Q: What does HSE give for In on P's site near the interface of pseudomorphic In0.5Ga0.5As on InP(001) (2.1 Å into the InP from interface 1, at a site bonded to 4 In) (remark: one site in one model; shallow levels aren't counted)?
A: The preferred charge state in the p-type limit (Fermi level at the In₀.₅Ga₀.₅As VBM) is 1 e and the favored charge state under n-type-limit conditions, E_F = E_C of In₀.₅Ga₀.₅As is -1 e.